At the r2SCAN+rVV10, for the best-conducting or the mean polarisation level, K2AgAu (#51) shows a photon energy for an interband contribution of 1 to the imaginary permittivity (light polarized along the best-conducting direction or polarization-averaged) of 0.31 eV. At the r2SCAN+rVV10, for the best-conducting or the mean polarisation level, KBa2HfTe5 (#63) shows a photon energy for an interband contribution of 1 to the imaginary permittivity (light polarized along the best-conducting direction or polarization-averaged) of 0.48 eV and a lowest plasmon excitation energy (polarization-averaged or polarized along the best-conducting direction) of 1.81 eV. According to r2SCAN, for the best-conducting or the mean polarisation, KLa2Mn2O7 (#139) has a photon energy for an interband contribution of 1 to the imaginary permittivity (light polarized along the best-conducting direction or polarization-averaged) of 0.33 eV. According to r2SCAN, for the best-conducting or the mean polarisation, KLiZnSbP (#129) has a photon energy for an interband contribution of 1 to the imaginary permittivity (light polarized along the best-conducting direction or polarization-averaged) of 0.68 eV.